Simulation summary

(101) surface of α-cristobalite SiO2 with 4.9 Q³ silanols/nm², loss peak (mostly the O-H stretch of OH bonded to Si) in the infrared difference spectrum (after less before, reacting groups only, field normal to the surface, 20 cm-1 line width) of the step O-SiMe3* + ZrCl4 → O-ZrCl3* + SiMe3Cl (earlier: SiMe3(NMe2) binds at O-H and loses NMe2 as HNMe2), 1.6 nm² cell
functional: r²SCAN+rVV10
remark: such values missed their lab check in r2SCAN+rVV10; the product may have lower forms
harmonic wavenumber: 3798 cm-1

amorphous InGaZnO4 surface carrying 6.9 × 10¹⁴ OH/cm², band of the skeletal bend at Al bonded to two Cl and two O (mixed with the In-O stretch of OH bonded to Al and In; one mode per cell) at the reacting site before the step O-H* + O-AlCl2* → (O)2AlCl* + HCl (earlier: AlCl3 monomer binds at O-H and loses Cl as HCl), 1.2 nm² cell
functional: r²SCAN+rVV10
remark: such values missed their lab check in r2SCAN+rVV10; one small patch, and a learned potential made the glass; other bonds also changed, which the equation doesn't show; less sure, as it couples to atoms that were held
harmonic wavenumber: 450 cm-1

bare Ir(111), band of the symmetric Mo-F stretch of F bonded to Ir and Mo (mixed with the Ir-Mo stretch of Mo bonded to five F and Ir; skeletal bend at Mo bonded to five F and Ir; the lower in wavenumber of 2 such; one mode per cell) at the reacting site after the step MoF6 → MoF5* + F*, 1.0 nm² cell
functional: DFT-PBEsol
remark: such values missed their lab check in r2SCAN+rVV10; the product may have lower forms
harmonic wavenumber: 303 cm-1

bare monoclinic HfO2(-111), band of the symmetric N-C stretch of CH3 bonded to N (mixed with the Si-O stretch of O bonded to two Hf and Si; the higher in wavenumber of 2 such; one mode per cell) at the reacting site after the step SiMe2(NMe2)2 → SiMe2(NMe2)* + NMe2*, 1.3 nm² cell
functional: DFT-PBEsol
remark: such values missed their lab check in r2SCAN+rVV10; the product may have lower forms
harmonic wavenumber: 973 cm-1

Si (001) (2×1 phase, H-capped elsewhere), band of the C-Si stretch of SiH2 bonded to C and Cl (mixed with the Si-C stretch of C bonded to four Si; one mode per cell) at the reacting site after the step SiH2Cl2(g) → SiH2Cl* + Cl* (at the two atoms of one dimer (bare Si and bare C)), 2.4 nm² cell
functional: DFT-PBEsol
remark: the product may have lower forms
harmonic wavenumber: 769 cm-1

bare Ru(0001), band of the W-C stretch of C bonded to O and W (mixed with the skeletal bend at C bonded to O and Ru; 2 modes per cell) at the reacting site after the step W(CO)5* → W(CO)4* + CO* (earlier: W(CO)6 dissociates at its bond to CO), 1.0 nm² cell
functional: rev-vdW-DF2
remark: such values missed their lab check in r2SCAN+rVV10; the product may have lower forms
harmonic wavenumber (intensity-weighted mean): 418 cm-1

β-Si3N4(0001) with 6.0 NH2 and 6.0 NH per nm², band of the C-O stretch of CO bonded to Ru (the higher in wavenumber of 2 such; one mode per cell) at the reacting site after the step Ru(chd)(CO)3 → Ru(chd)(CO)2* + CO (chd = 1,3-cyclohexadiene), 1.5 nm² cell
functional: DFT-PBEsol
remark: such values missed their lab check in r2SCAN+rVV10; the product may have lower forms
harmonic wavenumber: 1977 cm-1

cubic CaF2, substitutional O on the F site paired with substitutional O on the F site (O_{F}–O_{F}), charge 0, D2h symmetry, local vibrational mode: the 3rd highest of 3
functional: PBEsol at r²SCAN's lattice
remark: may lie within the host's longitudinal optical band
harmonic wavenumber: 437 cm-1

alpha-Al2O3 [R-3c], C on Al's site next to Cl on O's site, charge +1, C1 symmetry, local vibrational mode: the 3rd highest of 3
functional: PBEsol at r²SCAN's lattice
remark: its lab check passed, but had no case like this; may lie within the host's longitudinal optical band
harmonic wavenumber: 888 cm-1

4H-SiC(0001) passivated with one OH group per surface silicon, band of the bend of OH bonded to Hf and Si (mixed with the rock of CH3 bonded to N; the lower in wavenumber of 2 such; one mode per cell) at the reacting site after the step O-H* + Hf(NMe2)4 → O-Hf(NMe2)3* + HNMe2, 1.0 nm² cell
functional: r²SCAN+rVV10
remark: an idealized termination; the product may have lower forms
harmonic wavenumber: 1078 cm-1
harmonic wavenumber with D in place of H: 813 cm-1

monoclinic ZrO2 [P21/c], C on O's site next to Nb on Zr's site, charge +3, at a 3-fold site of O, C1 symmetry, local vibrational mode: the only one
functional: RPBE at r²SCAN's lattice
remark: its lab check passed, but had no case like this
harmonic wavenumber: 906 cm-1

cubic SZn, H interstitial (H_{i}), charge +1, C3v symmetry, local vibrational mode: the 2nd highest of 4 found about its light atoms, a bend or wag of H across its bond to S, 2-fold degenerate
functional: HSE06 at r²SCAN's lattice
harmonic wavenumber (64-site cell, one k-point): 405 cm-1

pristine Mo(110), band of the umbrella of CH3 bonded to Al (one mode per cell) at the reacting site after the step AlMe2(OiPr) → AlMe(OiPr)* + Me*, 1.1 nm² cell
functional: rev-vdW-DF2
remark: such values missed their lab check in r2SCAN+rVV10; the product may have lower forms
harmonic wavenumber: 1159 cm-1